First-principles data

We ran G0W0@ωB97X-D3(BJ)//ωB97X-D3(BJ) on gaseous Si(O)MeF (name: fluoro(methyl)oxosilicon) and found that its binding energy of occupied level 1, counted from the highest, with levels of like energy grouped is 11.2 eV, its binding energy of occupied level 2, counted from the highest, with levels of like energy grouped is 11.7 eV, its binding energy of occupied level 3, counted from the highest, with levels of like energy grouped is 12.6 eV, its binding energy of occupied level 4, counted from the highest, with levels of like energy grouped is 14.8 eV, its binding energy of occupied level 5, counted from the highest, with levels of like energy grouped is 15.7 eV and its binding energy of occupied level 6, counted from the highest, with levels of like energy grouped is 15.8 eV.